Formula & Symmetry & System & Method & Result \\
\hline
Rb2Cu2TiS4 & P42/mcm & Zn substituting for Cu, 1 in 8 & DFT-PBEsol & ΔE_sub 0.8 eV \\
Li2RaSnSe4 & I-42m & - & DFT-PBEsol & Debye temperature from elastic wave velocities 196.1 K \\
SnGeTe3 & P-31m & - & BEEF-vdW & elastic modulus C33 17.96 GPa; elastic modulus C44 4.75 GPa; VRH Poisson's ratio 0.310 \\
Y2SnTe4 & C2/m & (001) surface, 6.8 Å film & DFT-HSE06 & vacuum work function 5.5 eV \\